DFT results

Ir3Co4 (P-1, no. 2), (010) surface, 10.4 Å thick film by HSE06 hybrid DFT (remark: doubtful) -> work function 4.74 eV
La4YAu5 (P4/mmm), (110) surface, 7.8 Å film by GGA-PBEsol -> work function 3.01 eV
NpFe2Si2 (I4/mmm, no. 139), (100) surface, 3.9 Å thick film by N12 -> work function 4.15 eV
TiSi (Cmcm, no. 63), (010) surface, 18.6 Å thick film by HSE12s -> work function 3.47 eV
LaCu2Zn4 (I4/mmm, no. 139), (101) surface, 4.0 Å thick film by r2SCAN meta-GGA -> work function 4.31 eV
VOBr2 (Immm, no. 71), freestanding sheet, 3-layer-thick film by rVV10 -> work function 6.14 eV
Au5Zn2Al2 (C2/m, no. 12), (110) surface, 8.2 Å thick film by GGA-PBEsol -> work function 4.56 eV
Sc3C (R-3m, no. 166), (11-20) surface, 8.2 Å thick film by HSE06 hybrid DFT -> work function 3.08 eV